formula & symmetry & system & method & remark & result \\
\hline
NaPZn & P4/nmm & (100)-oriented surface, slab thickness = 10.0 Å & GGA-PBEsol & - & ionization potential 3.81 eV \\
VNbC2 & C2/m & - & GGA-PBEsol & - & volume 9.9 Å³ per atom \\
vacancy-ordered double perovskite Cl6Cs2Pt & - & neutral Cs vacancy, supercell size: 36 atoms & GGA-PBEsol & doubtful & net spin moment of the cell 0.998 μB \\
Ni3Pd & P4/mmm & - & PBE+rVV10L & doubtful: the average over energy may be far from the value at the Fermi level itself, and can even change the other way & spin polarisation near the Fermi level -64.19 % \\
O5TaV & Pmn2_1 & (100)-oriented surface, slab thickness = 9.4 Å & r²SCAN & - & ionization potential 6.85 eV \\
AsNa6PS4Se4 & P1 & - & DFT-LDA & doubtful: it includes the strain energy of another functional's geometry & formation energy -0.80 eV per atom \\
Al3NPSb & Cm & (010)-oriented surface, slab thickness = 3.6 Å & r²SCAN & - & ionization potential 5.78 eV \\
YNbO4 & P2/c & - & GGA-PBEsol & - & hole mass (harmonic mean over directions) 1.711 m_e; shear modulus (Hill average) 69.94 GPa; Young's modulus (Hill average) 183.3 GPa; Poisson's ratio (Hill average) 0.310; longitudinal speed of sound in a polycrystal 6.700 km/s \\
HSi & P-3m1 & sheet, 4-layer slab & PBEsol+D3 & - & ionization potential 5.05 eV \\
BaSi4Sr & I-4m2 & (100)-oriented surface, slab thickness = 9.0 Å & vdW-DF-cx & doubtful: it includes the strain energy of another functional's geometry & surface energy 1.02 J/m² \\
CN3Ta4 & Fmm2 & - & GGA-PBEsol & - & density 14.96 g/cm³; mean distance to the nearest neighbour 2.213 Å; lattice constant a 5.725 Å; lattice constant b 5.900 Å; lattice constant c 10.22 Å; mean distance from C to its 6 nearest neighbours 2.221 Å \\
GeNiPt & I-4m2 & (100)-oriented surface, slab thickness = 5.8 Å & GGA-PBEsol & - & work function 4.75 eV \\
B6N5P & P31m & neutral B vacancy (next to 3 N), 36-atom supercell, referenced to the pure elements & r2SCAN+rVV10 & - & formation energy 3.94 eV \\
TiVSi4 & Amm2 & (010) surface, 6.9 Å film & PW91 & doubtful: it includes the strain energy of another functional's geometry & surface energy 1.69 J/m² \\
GaInSe2 & Cm & sheet, 2-layer slab & r²SCAN & - & hole mass (harmonic mean over directions) 2.657 m_e \\
As3Ga4P & P-43m & - & PET-OMat-S (machine-learned potential) & - & formation energy -0.35 eV per atom \\
AuPt & R-3m & - & EAM (force field) & - & volume 16.0 Å³ per atom \\
inverse Heusler Mn2RuSi & - & neutral Ru-on-Si antisite, supercell size: 32 atoms & GGA-PBEsol & doubtful & density of states within about 0.4 eV of the Fermi level 0.657 states/eV per atom; spin polarisation near the Fermi level 45.99 %; net spin moment of the cell 15.76 μB; largest spin moment on one atom 2.540 μB \\
WMo2S2Se4 & Cm & - & PET-OMAD-S+D3(BJ) (machine-learned potential) & - & lowest optical phonon at the zone centre (negative if imaginary) 97.83 cm⁻¹ \\
Ca4Se3S & Pm-3m & - & HSE06@PBE & - & theoretical band gap 3.15 eV \\
GeSiW & I4mm & (100)-oriented surface, slab thickness = 8.2 Å & GGA-PBE & - & work function 4.83 eV \\
Li2NbBiO6 & R-3 & (11-20) surface, 10.4 Å film & GGA-PBE & - & ionization potential 7.01 eV \\
Br2Pb & Pnma & sheet, 2-layer slab & DFT-LDA & - & cleavage energy 0.18 J/m² \\
MoVS4 & Pmmn & sheet, 2 layers & PBE+D3(BJ) & - & work function 5.95 eV \\